a-InGaO (In:Ga = 3:1), O atom (neighbours In at 2.17 Å (which has 5 O), In at 2.19 Å (5 O), In at 2.26 Å (4 O), In at 2.32 Å (5 O); 2.41 Å from the defect) at an O vacancy (charge 0; the missing O was bonded to 3 In; nearest metals In at 1.6 Å, In at 1.8 Å, In at 2.3 Å, Ga at 3.6 Å and In at 3.8 Å)
functional: DFT-r2SCAN
remark: not checked against measurements; a learned potential made the glass; with the core hole its sign may differ
initial-state O 1s binding energy relative to the average for oxygen in the defect-free film: 0.68 eV
initial-state O 1s core-level binding energy shift relative to the same atom in the defect-free structure: 0.45 eV

amorphous In-Zn oxide (In:Zn = 2:1), O atom (bonded to 2 In and 2 Zn; 3.81 Å from the defect) at interstitial H (charge +1; as a hydroxyl; nearest metals Zn at 2.4 Å, In at 2.5 Å, In at 2.6 Å, In at 2.7 Å and Zn at 2.8 Å)
functional: DFT-r2SCAN
remark: not checked against measurements; a learned potential made the glass; without the cell's charged background, about 0.2 eV higher per unit of positive charge; with the core hole its sign may differ
initial-state O 1s binding energy relative to the average for oxygen in the defect-free film: 0.32 eV
initial-state O 1s core-level binding energy shift relative to the same atom in the defect-free structure: 0.10 eV